When Ni4AgCuSn2 (R3m, no. 160) is calculated with PET-OMat-S (machine-learned potential), the elastic constant C11 is 201.8 GPa, the elastic constant C12 is 118.6 GPa, the elastic constant C13 is 96.58 GPa, the elastic constant C33 is 203.6 GPa and the elastic constant C44 is 13.37 GPa. When BaCaAs (I4/mmm, no. 139) is calculated with SevenNet-l3i5 (machine-learned potential), the elastic constant C11 is 35.04 GPa, the elastic constant C12 is 3.72 GPa, the elastic constant C13 is 18.02 GPa, the elastic constant C33 is 82.79 GPa and the elastic constant C44 is -4.29 GPa.